The Mg–vacancy complex (Mg_Zr–V_O) in monoclinic ZrO2 (charge +1, spin 1/2, on the O site with 3 Zr at a mean 2.09 Å, about C1 symmetry, nucleus: Zr with 7 O at 2.05 to 2.31 Å, 2.31 Å from the atom with the most spin) was studied in hybrid DFT (HSE06) (remark: this charge is never the stable one; the isotropic part lacks core polarization), where its axial ⁹¹Zr hyperfine coupling b (A∥ = a + 2b) equals -0.30 MHz.
Within r2SCAN+rVV10, monolayer GaS supported by a polar CuGaP2Se6 monolayer (√3×√3 on 1×1 cells, rotated by 30°, the polar layer strained to fit) (remark: not checked against measurements) is found to have a biaxial strain of the CuGaP2Se6 layer of -1.94 %, a magnitude of the electrostatic potential step across a lone CuGaP2Se6 layer on this lattice of 0.356 V and a biaxial strain of the GaS layer of 0.00 %.
Within DFT (PBEsol), the band of the antisymmetric Si-N stretch of NH bonded to two Si (mixed with the Si-O stretch of OH bonded to Si; bend of OH bonded to Si; 11 modes per cell) on β-phase Si3N4 (0001) surface with areal densities of 6.0 OH/nm² and 6.0 NH/nm² (lateral cell size 1.5 nm²) (remark: not checked against measurements) is found to have an infrared intensity (per cell, field normal to the surface) of 14 km/mol.
Within transition-state theory on RPBE, a single Ir adatom at an A step (with a square microfacet) of fcc Co(111) (remark: the same calculation in r2SCAN+rVV10 missed its lab check on barriers; only a scale, as the barrier is under 3 kT) is found to have a rate per path of hopping on the terrace (250 °C) of 1.6e+11 s⁻¹ and a rate per path of hopping on the terrace (400 °C) of 2.8e+11 s⁻¹.
An O atom (bonded to 2 In and 1 Ga at 1.84 to 2.13 Å) in non-crystalline In-Ga oxide of metal composition In:Ga = 2:1 (melt-quench model no. 3, without defects) was studied in LAK on r2SCAN geometries (remark: such values missed their lab check; a learned potential made the glass), where its quadrupole coupling C_Q of ¹⁷O equals 2.82 MHz.
A He interstitial (He_i) in orthorhombic TiSi in Pnma (most stable position, He coordination: 4 Ti + 2 Si) was studied in DFT (r2SCAN), where its vibrational energy ħω of He in the fixed host (lowest of three modes) equals 44 meV, its vibrational energy ħω of He in the fixed host (middle of three modes) equals 57 meV and its vibrational energy ħω of He in the fixed host (highest of three modes) equals 74 meV.
oxygen vacancy in amorphous mixed Sn–Zn oxide, metal ratio Sn:Zn = 1:2 (EF − E_CBM = 0, Δμ = 0 with respect to ½O2) was studied in HISS (remark: a learned potential made the glass; not checked against measurements), where its standard deviation over sites of the formation energy (charge +2) equals 0.94 eV.
Within rev-vdW-DF2, interstitial B in the Nb(110) subsurface (B in its lowest-energy position at 2.15–4.3 Å depth, 1.6 atoms nm⁻²) (remark: this method missed its lab check on pure metals) is found to have an absorption energy (B taken from gaseous BH3 minus 3/2 H2, negative if exothermic) of -0.92 eV and an energy relative to B on the surface of -0.09 eV.